Within r2SCAN+rVV10 with HSE06 band edges, Al(100) on top of SrO(100), fit 2 (remark: this method failed a lab check: a barrier's change between two metals on one substrate) is found to have an electron injection barrier of 1.45 eV and a hole injection barrier of 3.32 eV.

Cu(100) on top of K₃OI(100) was studied in r2SCAN+rVV10 with HSE06 band edges (remark: this method failed a lab check: a barrier's change between two metals on one substrate), where its electron injection barrier equals 0.209 eV and its hole injection barrier equals 2.15 eV.

Within r2SCAN+rVV10 with HSE06 band edges, C2/c Bi2Se3O10(100) on I-42d CaGeN2(110) is found to have a valence-band offset (film minus the substrate) of -2.12 eV and a conduction-band offset (film minus the substrate) of -1.43 eV.

Within r2SCAN+rVV10, Cu₃Al(001) on top of Pd(111) is found to have an ideal work of separation (W_sep) of 3.93 J/m², a minimum interfacial distance of 2.31 Å and a contact potential of -0.783 eV.

SrMg(100) on top of Mo₂N(001), fit 2 was studied in r2SCAN+rVV10, where its ideal work of separation (W_sep) equals 2.24 J/m², its minimum interfacial distance equals 2.13 Å and its contact potential equals -0.292 eV.

Within r2SCAN, AlSiP (P3m1, trigonal) is found to have a mass density of 2.32 g/cc, an energy relative to the most stable decomposition products of 58 meV atom⁻¹ and an E_coh per atom of 4.32 eV/atom.

Within r2SCAN, Hf5Ga2C3 (R-3m) is found to have a misfit strain for the best symmetry-preserving match to AlN(0001) of 5.5 %, a MCIA on AlN(0001) (mismatch ≤ 2%) of 109 Å², an epitaxial strain on AlN(0001) (best simple symmetry-preserving lattice match) of 5.5 % and a strain ε at the optimal simple lattice match with AlN(0001) of 5.5 %.

Within r2SCAN+rVV10 with HSE06 band edges, the Bi₂Te₂Se(0001)/Na₃As(0001) heterojunction is found to have a valence-band offset (film minus the substrate) of -0.924 eV and a conduction-band offset (film minus the substrate) of -1.34 eV.

Within r2SCAN+rVV10 with HSE06 band edges, the CsBr(110)/ThOTe(001) heterojunction is found to have a valence-band offset (film minus the substrate) of -1.05 eV and a conduction-band offset (film minus the substrate) of 3.97 eV.

Within r2SCAN+rVV10, In₃Pd₂Hf₃ (P6̄2m, hexagonal) is found to have a W_ad on Mg(0001) (r²SCAN+rVV10) of 1.89 J/m².

Ag(100) on top of HfPdSn(110), fit 2 was studied in r2SCAN+rVV10 with HSE06 band edges (remark: this method failed a lab check: a barrier's change between two metals on one substrate), where its electron injection barrier equals 0.238 eV and its hole injection barrier equals 0.343 eV.

YbPd(110) on top of P₂O₅(100) was studied in r2SCAN+rVV10 (remark: this method failed a lab check: work of separation), where its ideal work of separation (W_sep) equals 0.395 J/m².

Y₃Ge₅(001) on top of CoSi₂(110) was studied in r2SCAN+rVV10, where its ideal work of separation (W_sep) equals 2.27 J/m², its minimum interfacial distance equals 2.36 Å and its contact potential equals -0.615 eV.

the Ti/CdS(101̄0) interface was studied in r2SCAN, where its interface energy per unit area equals -1.74 J/m².

Within r2SCAN+rVV10 with HSE06 band edges, I41/amd TbAsO4(100) on I-42d CuAlS2(101) (remark: 4f levels left out) is found to have a valence-band offset (film minus the substrate) of -3.77 eV and a conduction-band offset (film minus the substrate) of -0.905 eV.

Within r2SCAN+rVV10 with HSE06 band edges, the SrTiO₃(100)/NaMgAs(001) heterojunction is found to have a valence-band offset (film minus the substrate) of -3.20 eV and a conduction-band offset (film minus the substrate) of -1.62 eV.

Within r2SCAN+rVV10, V(100) on top of Ba₂ZrO₄(001) is found to have a minimum interfacial distance of 1.97 Å and a potential step due to the interface dipole of 3.41 eV.

Within r2SCAN+rVV10, Fm-3m Au(110) on Pnma SrHfO3(001), fit 2 is found to have a minimum interfacial distance of 2.14 Å and a potential step due to the interface dipole of 0.727 eV.

the K₂O(110)/ZnTe(110) heterojunction was studied in r2SCAN+rVV10 with HSE06 band edges, where its valence-band offset (film minus the substrate) equals -1.06 eV and its conduction-band offset (film minus the substrate) equals 0.125 eV.

Within r2SCAN, the 4H-SiC–amorphous Ti₀.₉Al₀.₁O₁.₉₅ interface (remark: a learned potential made the glass) is found to have an insulator density of 3.34 g/cc and an insulator's high-frequency relative permittivity ε_∞ of 4.57.

AlOF (Pnma) was studied in r2SCAN, where its magnetic moment per atom equals 0.0 Bohr magnetons per atom.

Yb on AlAs(110) was studied in r2SCAN with HSE06 band edges (remark: this method failed a lab check: a barrier's change between two contacts on one III–V crystal; this method failed a lab check: a barrier's change between two nitrides or other such compounds on Si or Ge), where its electron injection barrier equals 0.523 eV and its hole injection barrier equals 1.47 eV.

Within r2SCAN+rVV10, AlTaO₄(010) on top of GeS(100), fit 2 is found to have an ideal work of separation (W_sep) of 0.470 J/m², a minimum interfacial distance of 2.05 Å and a potential step due to the interface dipole of -0.230 eV.

the tetragonal GeO₂(100)/CdTe(110) heterojunction was studied in r2SCAN+rVV10 with HSE06 band edges, where its valence-band offset (film minus the substrate) equals -3.76 eV and its conduction-band offset (film minus the substrate) equals -1.31 eV.